DFT results

Ga3AlTeSe3 (P3m1) was studied in DD-r²SCANH with spin-orbit coupling, where its DD-r²SCANH direct–fundamental gap difference E$_g$,dir − E$_g$ equals 0.18 eV.

Within r²SCAN, Y$_3$GaN(100) (Pm-3m) is found to have a specific surface energy of 1.14 J/m^2.

Within r²SCAN, FeSn$_2$GeS$_4$ (P1) is found to have a B$_0$ of 65 GPa.

Within r²SCAN, NaCaAg2 (Fm-3m) is found to have a magnetization M of 0.00 μ_B/atom.

Within r²SCAN+U, ZnMo$_2$F$_8$ (P-1) (temperature: 300) is found to have a four-phonon contribution to the total scattering rate of heat-carrying phonons at 300 K (BTE, r2SCAN+U) of 17.4 % and a mean free path at which the normalized cumulative κ$_{ph}$ reaches 0.5 at 300 K in r²SCAN+U BTE calculations of 17.9 nm.

Within r²SCAN, Sc$_3$Ru$_4$Sn(100) (P4/mmm) is found to have a specific surface energy of 1.95 J/m^2.

Within DD-RSH-CAM with spin-orbit coupling, ZnB4S7 (C2) is found to have a calculated bandgap difference (lowest direct − fundamental, DD-RSH-CAM) of 0.17 eV.

Ni$_2$(AsO$_4$)F (Cc) (temperature: 300) was studied in r²SCAN+U (remark: without scattering by spins), where its phonon thermal conductivity κ$_{ph}$ in the direction where it is highest, from the Boltzmann equation with r2SCAN+U at 300 K equals 4.81 W/(m K), its average κ$_L$ at 300 K without isotope scattering (r2SCAN+U, phonon BTE) equals 4.56 W/(m K), its κ$_L$ along a at 300 K (BTE, r2SCAN+U) equals 4.22 W/(m K), its lattice thermal conductivity along the b axis at 300 K (BTE, r2SCAN+U) equals 4.79 W/(m K) and its phonon thermal conductivity in the c direction at 300 K from the BTE with r2SCAN+U force constants equals 4.31 W/(m K).

Within r²SCAN, TlLaSe$_2$ (R-3m) is found to have an E$_{form}$ of -1.67 eV per atom.

ScZr$_4$B$_4$C$_3$ (P-3m1) was studied in PBEsol, where its mean atomic volume equals 11.4 Å³/atom.

SrZrN$_2$ (R-3m) (temperature: 300) was studied in r²SCAN, where its lattice thermal conductivity along [001] at 300 K obtained by solving the BTE with r2SCAN force constants equals 3.66 W/(m K).

Within r²SCAN, Ba$_2$AlTaO$_6$(110) (Fm-3m) is found to have a specific surface energy of 1.20 J/m^2.

KBeP (Pnma) was studied in r²SCAN+rVV10, where its B$_0$ equals 32 GPa.

Within r²SCAN, Ni2CoIr3S8 (R-3m) is found to have a mean atomic volume of 16.2 Å³/atom.

K$_5$Re(CN)$_6$(010) (C2/m) was studied in r²SCAN+rVV10, where its specific surface energy equals 0.46 J/m^2.

Au$_3$InO$_6$ (C2/m) was studied in r²SCAN, where its calculated band gap equals 1.27 eV.